| Formula | Method | Remark | Defect segregation energy with respect to bulk TaN (negative = bound) [eV] |
|---|---|---|---|
| diffusion of the O interstitial or interstitialcy along the (11-22) twin boundary in WC-type TaN | r2SCAN meta-GGA | not checked against measurements | -3.87 |